Compound & Symmetry & Functional & Result \\
\hline
tetragonal VTiH$_{4}$ & P4/mmm, no. 123 & r²SCAN & total magnetic moment per atom 0.3 μB per atom \\
tetragonal IrTi$_{4}$Sb$_{2}$ & I4/mcm, no. 140 & r²SCAN & Sb quadrupolar coupling magnitude 140 MHz; maximum antimony nuclear quadrupole resonance (NQR) frequency 40.9 MHz \\
tetragonal AlGa$_{4}$Zn$_{3}$Ba$_{2}$ & P$\bar{4}$m2, no. 115 & r²SCAN & computed E$_{gap}$ 0.0 eV \\
monoclinic Na$_{3}$PuSb$_{2}$Se$_{6}$ & C2/m, monoclinic & r2SCAN+rVV10 & electron effective mass for density of states calculations 14 m_e; effective density of states for electrons at T = 300 K 1.4e+21 cm⁻³; energy separation to the next conduction band of the same spin 0.00 eV; density-of-states mass m$_{d}$* for holes 24 m_e; N$_{V}$ (300 K) 2.9e+21 cm⁻³; E(VB) − E(VB−1) in the spin channel of the valence-band maximum 0.04 eV \\